second transition state in the aqueous oxidation of the Si-Sn bond of SiF3-SnH3 (a cluster model of SiGeSn) by H2O2, 3 further explicit waters, etchant at 1 mol/L, multistep oxidation; at this point: Sn-O forms, Si-Sn breaks, O-O breaks and H transfer | ωB97M-V/SMD//B3LYP-D4 | Si-Sn Wiberg bond order (bond to the leaving group): 0.84 | intrinsic atomic orbital charge on the central Si: 1.63 e | intrinsic atomic orbital charge on the leaving Sn: 0.38 e
first intermediate in the aqueous cleavage of the Si-Sn bond of SiH3-SnH3 (a cluster model of SiGeSn) by F⁻, 3 further explicit waters, etchant at 1 mol/L, associative path; at this point: adduct | ωB97M-V/SMD//B3LYP-D4 | Si-Sn Wiberg bond order (bond to the leaving group): 0.52 | intrinsic atomic orbital charge on the central Si: 0.84 e | intrinsic atomic orbital charge on the leaving Sn: 0.03 e | Si-F Wiberg bond order (new bond): 0.42
first intermediate in the aqueous oxidation of the Si-Sn bond of Si(OH)3-SnH3 (a cluster model of SiGeSn) by H2O2, 3 further explicit waters, etchant at 1 mol/L, multistep oxidation; at this point: adduct | ωB97M-V/SMD//B3LYP-D4 | Si-Sn Wiberg bond order (bond to the leaving group): 0.87 | intrinsic atomic orbital charge on the central Si: 1.47 e | intrinsic atomic orbital charge on the leaving Sn: 0.41 e
the first transition state in the aqueous oxidation of the Si-Sn bond of SiH3-SnH3 (a cluster model of SiGeSn) by HO2⁻, 3 further explicit waters, etchant at 1 mol/L, multistep oxidation; at this point: Si-O forms | ωB97M-V/SMD//B3LYP-D4 | Si-Sn Wiberg bond order (bond to the leaving group): 0.98 | intrinsic atomic orbital charge on the central Si: 0.38 e | intrinsic atomic orbital charge on the leaving Sn: 0.50 e | Si-O Wiberg bond order (forming bond): 0.15